dangling bond on nitrogen bridging two silicon atoms, with fluorine introduced, near the interface of a Si4O5N2 film on (001)-oriented Si, z = 3.7 Å into amorphous Si4O5N2, with z = 0 at interface 2 by r2SCAN meta-GGA (remark: one site in one model; the site was built around H, so may be tight; a lower structure may be missing; not checked against measurements) -> binding energy (positive if bound) relative to interstitial F 4.7 Å into the amorphous Si4O5N2 (Fermi level at the VBM of Si) -0.98 eV, binding energy (positive if bound) relative to interstitial F 4.7 Å into the amorphous Si4O5N2 (Fermi level at mid-gap of Si) -1.74 eV, binding energy (positive if bound) relative to interstitial F 4.7 Å into the amorphous Si4O5N2 (Fermi level at the CBM of Si) -2.50 eV